Computed values

Task: estimate the r2SCAN meta-GGA result for ZrNi4Zn3 (space group Pmma).
Answer: mean net atomic charge of Zr from Bader analysis 1.52 e, mean net atomic charge of Ni from Bader analysis -0.47 e and mean net atomic charge of Zn from Bader analysis 0.13 e

Q: What does r2SCAN+rVV10 give for Rb2BaCdBi2 (space group No. 26)?
A: The mean net atomic charge of Rb from Bader analysis is 0.69 e, the mean net atomic charge of Ba from Bader analysis is 1.26 e, the mean net atomic charge of Cd from Bader analysis is 0.07 e and the mean net atomic charge of Bi from Bader analysis is -1.35 e.